antimony cluster (n = 4) on a monolayer MoS2 support, lowest-energy flat-lying configuration / r2SCAN+rVV10 / minimum Sb–Sb distance within the cluster 2.77 Å / shortest adsorbate–S(surface) distance 3.57 Å / sum of the Bader charges of the cluster atoms 0.18 e / μ_spin(cluster), Hirshfeld 0.0 Bohr magnetons / adhesion energy from a single-point free-cluster reference at the supported geometry (positive if bound) 0.71 eV
a 6-atom Sb cluster on α-cristobalite SiO2(101) with 4.9 single silanols per nm², lowest heaped or upright form / r2SCAN+rVV10 / minimum Sb–Sb distance within the cluster 2.85 Å / shortest adsorbate–H(surface) distance 2.99 Å / sum of the Bader charges of the cluster atoms 0.10 e / μ_spin(cluster), Hirshfeld 0.0 Bohr magnetons / adhesion energy from a single-point free-cluster reference at the supported geometry (positive if bound) 0.69 eV
a 5-atom Sb cluster on monolayer WS2, lowest flat-lying form / r2SCAN+rVV10 / minimum Sb–Sb distance within the cluster 2.67 Å / shortest adsorbate–S(surface) distance 3.54 Å / sum of the Bader charges of the cluster atoms 0.15 e / μ_spin(cluster), Hirshfeld 0.9 Bohr magnetons / adhesion energy from a single-point free-cluster reference at the supported geometry (positive if bound) 0.87 eV
Sb cluster with 2 atoms on Ta(110), lowest-energy flat-lying configuration / r2SCAN+rVV10 / minimum Sb–Sb distance within the cluster 3.05 Å / shortest adsorbate–Ta(surface) distance 2.77 Å / sum of the Bader charges of the cluster atoms -1.10 e / μ_spin(cluster), Hirshfeld 0.0 Bohr magnetons / adhesion energy from a single-point free-cluster reference at the supported geometry (positive if bound) 7.62 eV
Sb5 cluster adsorbed on Si(111) with 1 ML H (H to top Si atom ratio of 1:1), energetically best mounded or standing shape / r2SCAN+rVV10 / minimum Sb–Sb distance within the cluster 2.81 Å / shortest adsorbate–H(surface) distance 3.06 Å / sum of the Bader charges of the cluster atoms 0.07 e / μ_spin(cluster), Hirshfeld 0.9 Bohr magnetons / adhesion energy from a single-point free-cluster reference at the supported geometry (positive if bound) 0.50 eV